Computed values

compound & system & functional & remark & diffusion energy barrier [eV] \\
\hline
an extra Br atom in amorphous TaN & mean over cells, without zero-point energy & DFT-r2SCAN & not checked against measurements; a saddle's energy may be too low, if the glass itself settled; a site's energy may be too low, if the glass itself settled; a most stable site has a host atom moved to another place, and a lower one may have been missed; a cell of the glass isn't fully settled; the settled glass's own saddles weren't calculated, which makes the barrier unsure; for H in metallic glasses such barriers are mostly above the measured ones; a learned potential made the glass & 5.26 \\
an extra F atom in amorphous Ru72B28 & in one cell, at the highest saddle of the easiest endless path, with nearby atoms B 1.89, Ru 2.11, Ru 2.22, Ru 2.27, Ru 2.28 Å away, without zero-point energy & PBEsol on rescaled r²SCAN geometries & not checked against measurements; a most stable site has a host atom moved to another place, and a lower one may have been missed; for H in metallic glasses such barriers are mostly above the measured ones; a learned potential made the glass & 2.38 \\